AlBPSb in #6, biaxial ε∥ = -1%, (001) plane by PET-OMAD-S (machine-learned potential) → mean atomic volume 18.6 Å^3/atom
MgIrRuCoC in #47 by DFT-r2SCAN → mean atomic volume 12.3 Å^3/atom